Computed values

Task: estimate the r²SCAN result for Co5Pd3 [R-3m] (remark: the magnetic order is undecided).
Answer: site magnetic moment (max.) 2.10 μB, μ0M 1.20 T, modulus of the electron spin polarization P(EF) 59 % and energy by which FM order is favored over the best competing order 4 meV per magnetic atom